Calculated properties

- LiVPtHg (F-43m): optB88-vdW (remark: doubtful) me* 0.42 mₑ
- Al5InP6 (C222, orthorhombic), (001)-plane biaxial strain: -1.5%: DFT (r2SCAN) me* 0.34 mₑ
- ordered Sb2S0.5Se1.5Te (R3m, rhombohedral): rev-vdW-DF2 (remark: doubtful: the gap is so narrow that the bands may be inverted) me* 0.47 mₑ
- Cl4Xe (I4/m, tetragonal), P = 4 GPa: HSE06+D3(BJ) me* 0.57 mₑ